Crystal & Space group & System & Method & Result \\
\hline
Sc3GaO & P63/mmc & Sn substituting for Ga, 1 in 6 & r²SCAN & substitutional energy -0.3 eV \\
orthorhombic ZnGdCsTe$_{3}$ & Cmcm & $\mathrm{P_{Te}}$ (4-fold site), substituted fraction x = 1/18 & r²SCAN & total magnetic moment per cell 41 μB; largest local spin magnetic moment μ$_{spin}$ 7.041 μB \\
CaZr2TeO8 & Cmmm & Y substituting for Ca, 1 in 4 & r²SCAN & substitutional energy -0.9 eV \\
rhombohedral Zr$_{3}$C$_{2}$ & R-3m & neutral $\mathrm{V_{Zr}}$ (6-fold site), supercell of 35 atoms, under carbon-rich conditions & PBEsol & defect formation enthalpy ΔH$_{f}$ 6.4 eV \\